DFT-PBEsol predicts that Mg$_{2}$Cr$_{2}$Fe$_{4}$B$_{7}$C in C2/m (dopants far apart) has a shortest C–C distance of 3.373 Å.